Simulation summary

Task: estimate the r²SCAN+U+rVV10 result for CoCu2AgF8 in C2.
Answer: volume per atom 12 Å³ per atom